(001)-oriented MoCo2 surface in Cmcm by RPBE -> adsorption energy of H by RPBE -0.62 eV, adsorption energy of OH by RPBE -0.816 eV, adsorption energy of H less that of OH by RPBE 0.19 eV
(111)-oriented modified-fluorite ruthenium dioxide surface by RPBE -> adsorption energy of H by RPBE -0.802 eV
(010)-oriented Cu2CdGeTeS3 surface in Cm by RPBE (remark: relaxed again to a volume 9% larger than its try's) -> adsorption energy of H by RPBE 0.49 eV
(110)-oriented HfZn3 surface in Cmcm by RPBE -> adsorption energy of H by RPBE -0.12 eV
(010)-oriented Pr2Ni2Hg surface in Cmmm by RPBE -> adsorption energy of H by RPBE -0.553 eV, adsorption energy of CO by RPBE -1.57 eV, adsorption energy of H less that of CO by RPBE 1.01 eV
(0001)-oriented Hf2C surface in P-3m1, slab: large by RPBE -> adsorption energy of H by RPBE -1.304 eV
(211)-oriented CaPd3O4 surface in Pm-3n, slab: large by RPBE -> adsorption energy of H by RPBE -1.12 eV, adsorption energy of CO by RPBE -1.31 eV, adsorption energy of H less that of CO by RPBE 0.19 eV
(111)-oriented Mn6Ni16As7 surface in Fm-3m, slab: large by RPBE -> adsorption energy of H by RPBE -0.619 eV
(011)-oriented CaYMg6 surface in Amm2 by RPBE -> adsorption energy of H by RPBE -0.42 eV
(0001)-oriented Sr4Mg3Al5 surface in P63/mmc by RPBE -> adsorption energy of H by RPBE -0.18 eV
(021)-oriented C49 hafnium digermanide surface by RPBE -> adsorption energy of H by RPBE 0.07 eV
(102)-oriented Ho2NiIn surface in P4/mmm by RPBE -> adsorption energy of H by RPBE -0.608 eV, adsorption energy of CO by RPBE -1.46 eV, adsorption energy of H less that of CO by RPBE 0.85 eV
(131)-oriented Mn5B6 surface in Cmmm by RPBE -> adsorption energy of H by RPBE -0.37 eV, adsorption energy of Cl by RPBE -0.45 eV, adsorption energy of H less that of Cl by RPBE 0.08 eV
(010)-oriented P2S7 surface in P21/c by RPBE -> adsorption energy of H by RPBE 0.83 eV
Pa2Mo in I4/mmm by RPBE -> adsorption energy of H by RPBE -0.64 eV, adsorption energy of OH by RPBE -1.369 eV, adsorption energy of H less that of OH by RPBE 0.73 eV
(130)-oriented Ti4ZnN2 surface in Cmcm by RPBE -> adsorption energy of H by RPBE -1.04 eV
(110)-oriented FeCo surface in Fd-3m, slab: large by RPBE -> adsorption energy of H by RPBE -0.45 eV, adsorption energy of N by RPBE -0.52 eV, adsorption energy of H less that of N by RPBE 0.06 eV
(010)-oriented BaRhAs2 surface in Cmcm by RPBE -> adsorption energy of H by RPBE -0.40 eV, adsorption energy of OH by RPBE -0.73 eV, adsorption energy of H less that of OH by RPBE 0.33 eV
(001)-oriented Ba2MnO4 surface in I4/mmm by RPBE -> adsorption energy of H by RPBE -1.14 eV
(011)-oriented IrGe surface in Pnma by RPBE -> adsorption energy of H by RPBE -0.36 eV, adsorption energy of CO by RPBE -1.21 eV, adsorption energy of H less that of CO by RPBE 0.85 eV
MnCo5Ga2 in I4/mmm, (100) surface by RPBE -> adsorption energy of H by RPBE -0.55 eV, adsorption energy of S by RPBE -1.99 eV, adsorption energy of H less that of S by RPBE 1.45 eV
(10-10)-oriented SrZnOSe surface in P63mc by RPBE -> adsorption energy of H by RPBE 0.55 eV
La5Bi4Te in Immm by RPBE -> adsorption energy of H by RPBE 0.31 eV, adsorption energy of OH by RPBE -1.12 eV, adsorption energy of H less that of OH by RPBE 1.43 eV
(011)-oriented orthorhombic palladium monogermanide surface by RPBE -> adsorption energy of H by RPBE 0.028 eV, adsorption energy of CO by RPBE -0.27 eV, adsorption energy of H less that of CO by RPBE 0.30 eV